First-principles data

α-cristobalite SiO$_2$(101) slab bearing 4.9 single silanols (≡Si-OH) per square nanometer of surface, band of the symmetric C-H stretch of CH3 bonded to O (2 modes per cell) at the reacting site after the step O-Hf(OMe)3* → O-HfH(OMe)2* + H2C=O (earlier: Hf(OMe)4 monomer binds at O-H and loses OMe as MeOH), 1.6 nm² cell; GGA-PBEsol (remark: another conformer than in r2SCAN+rVV10; the product may have lower forms); mean length of the stretching bonds 1.105 Å